DFT results

compound	space group	case	theory	remark	highest phonon wavenumber at q = 0 (without LO–TO splitting) [1/cm]
Nb2Co	I4/mcm	+3% biaxial strain in the (110) plane	r2SCAN	without LO-TO splitting	280
AgCuBi	I4mm	on the lattice of AgCuIn	PBEsol	doubtful: differences from other cells or methods may come from unequal k-meshes, smearings or other settings; without LO-TO splitting	178
SrMgC2O6	R-3	-1% biaxial strain in the (0001) plane	r2SCAN+D3(BJ)	without LO-TO splitting	1466
O₃S	P2₁/c	-	HSE06+D3(BJ)	without LO-TO splitting	1564